Computed values

When bcc W ((001) plane strained biaxially by -3%) is calculated with WC, the density of states within about 0.2 eV of the Fermi level is 0.486 states/eV per atom and the mean Fermi velocity is 8.305 10⁵ m/s.

When FeB-type YNi (Pnma) (+1.6% biaxial strain in the (001) plane) is calculated with GGA-PBEsol, the density of states within about 0.2 eV of the Fermi level is 0.748 states/eV per atom, the energy relative to the unstrained cell is 3.294 meV/atom and the mean in-plane stress, positive in tension is 1.657 GPa.

When Mg<sub>5</sub>In (No. 189) is calculated with GGA-PBEsol (remark: doubtful), the density of states within about 0.2 eV of the Fermi level is 0.448 states/eV per atom.

When CuSe (No. 225) is calculated with GGA-PBE, the density of states within about 0.2 eV of the Fermi level is 0.493 states/eV per atom, the mean Fermi velocity is 8.532 10⁵ m/s, the shear modulus (Hill average) is 34.34 GPa, the Young's modulus (Hill average) is 91.10 GPa, the elastic constant C11 is 163.1 GPa and the elastic constant C12 is 49.77 GPa.

We ran DFT-LDA on Sc<sub>3</sub>CoB<sub>2</sub>C<sub>2</sub> (No. 44) ((010) plane strained biaxially by -0.5%) and found that its density of states within about 0.2 eV of the Fermi level is 0.653 states/eV per atom.

We ran GGA-PBEsol on Pt<sub>3</sub>Al (No. 221) and found that its density of states within about 0.2 eV of the Fermi level is 0.654 states/eV per atom and its mean Fermi velocity is 3.866 10⁵ m/s.

We ran DFT-LDA on an isolated sheet of ReMoS<sub>2</sub>Se<sub>2</sub> and found that its density of states within about 0.2 eV of the Fermi level is 0.512 states/eV per atom.

We ran GGA-PBE on NiAs-type TiSb and found that its density of states within about 0.2 eV of the Fermi level is 0.900 states/eV per atom and its mean Fermi velocity is 2.519 10⁵ m/s.

We ran DFT-LDA on NaGaSeTe (No. 187) and found that its density of states within about 0.2 eV of the Fermi level is 0.882 states/eV per atom.

We ran r²SCAN+rVV10 on CuGaO<sub>2</sub> (No. 99) and found that its density of states within about 0.2 eV of the Fermi level is 0.343 states/eV per atom and its mean Fermi velocity is 5.280 10⁵ m/s.

As measured, Fe3Sn (D0_19, P63/mmc) has an ordered moment of 2.27 μB (for Fe, 77 K). We ran RPBE on Fe<sub>3</sub>Sn (No. 194) (ferromagnetic (0001) sheets with alternating magnetization) and found that its density of states within about 0.2 eV of the Fermi level is 0.865 states/eV per atom and its largest spin moment on one atom is 2.184 μB.

When GeSi<sub>3</sub>C<sub>6</sub> (No. 160) is calculated with WC (remark: doubtful), the density of states within about 0.2 eV of the Fermi level is 0.169 states/eV per atom.

When CoZnO<sub>2</sub> (No. 156) ((0001) plane strained biaxially by -3%) is calculated with PW91 (remark: not the ground state; doubtful: the average over energy may be far from the value at the Fermi level itself, and can even change the other way), the density of states within about 0.2 eV of the Fermi level is 0.371 states/eV per atom.

When an isolated sheet of Mn<sub>4</sub>Se<sub>3</sub>Te (+0.75% uniaxial strain along the shortest lattice vector) is calculated with WC, the density of states within about 0.2 eV of the Fermi level is 0.441 states/eV per atom, the spin polarisation near the Fermi level is 43.74 % and the largest spin moment on one atom is 1.574 μB.

When SiC (No. 187) is calculated with r2SCAN meta-GGA, the density of states within about 0.2 eV of the Fermi level is 0.261 states/eV per atom and the mean Fermi velocity is 11.43 10⁵ m/s.

We ran r2SCAN meta-GGA on PtPd<sub>3</sub>Si<sub>4</sub> (No. 6) ((010) plane strained biaxially by +2.4%) and found that its density of states within about 0.2 eV of the Fermi level is 0.266 states/eV per atom, its energy relative to the unstrained cell is 9.934 meV/atom and its mean in-plane stress, positive in tension is 3.986 GPa.

When Ba2CaSi6 (P-3m1) is calculated with GGA-PBEsol, the density of states within about 0.2 eV of the Fermi level is 0.300 states/eV per atom.

When NbMoS4 (P-6m2) is calculated with DFT-LDA, the density of states within about 0.2 eV of the Fermi level is 0.430 states/eV per atom.

We ran GGA-PBEsol on CoNiTe<sub>2</sub> (No. 164) (+1% strain applied along the [0001] axis) and found that its density of states within about 0.2 eV of the Fermi level is 0.814 states/eV per atom, its mean Fermi velocity is 3.282 10⁵ m/s, its energy relative to the unstrained cell is 0.884 meV/atom and its uniaxial stress, positive in tension is 1.375 GPa.

We ran GGA-PBE on C40 VSi<sub>2</sub> (No. 180) and found that its density of states within about 0.2 eV of the Fermi level is 0.578 states/eV per atom.

When SnGe (No. 51) (+1.6% strain applied along the [100] axis) is calculated with LAK, the density of states within about 0.2 eV of the Fermi level is 0.065 states/eV per atom, the energy relative to the unstrained cell is 1.914 meV/atom and the uniaxial stress, positive in tension is 1.213 GPa.

When HfTiSi<sub>2</sub> (No. 26) (-2.4% strain applied along the [100] axis) is calculated with r2SCAN meta-GGA, the density of states within about 0.2 eV of the Fermi level is 0.270 states/eV per atom.

When Ba<sub>2</sub>HfReO<sub>6</sub> (No. 123) (+1.12% [110]/[001] shear strain) is calculated with PW91, the density of states within about 0.2 eV of the Fermi level is 0.263 states/eV per atom, the energy relative to the unstrained cell is 0.460 meV/atom and the shear stress is 0.939 GPa.

We ran DFT-LDA on ScTiCu<sub>2</sub> (No. 123) ((001) in-plane biaxial strain of -3.6%, no out-of-plane cell relaxation) and found that its density of states within about 0.2 eV of the Fermi level is 1.196 states/eV per atom, its mean Fermi velocity is 2.351 10⁵ m/s, its spin polarisation near the Fermi level is 5.66 % and its largest spin moment on one atom is 0.236 μB.